At the LAK on r²SCAN geometries level, an O atom (bonded to 4 In; 2.94 Å from the defect) at an O vacancy (charge 0; the missing O was bonded to 4 In; nearest metals In at 1.7 Å, In at 2.2 Å, In at 2.4 Å, In at 2.8 Å and In at 3.3 Å) in a-InGaO (In:Ga = 3:1) (remark: such values missed their lab check; a learned potential made the glass; it may ionize in a larger cell) shows a C_Q (e²qQ/h) of ¹⁷O of 1.96 MHz.